Formula  Symmetry  Method  Surface formation energy [J/m²]
Ca2O(OH)2(0001)  P-3m1  r2SCAN+rVV10  0.18
KBa4Au5(021)  Cmcm  DFT (PBE)  0.35
DyMgSi(001)  Pnma  r2SCAN meta-GGA  1.17
MgPt3O6(021)  Cmmm  r2SCAN meta-GGA  1.36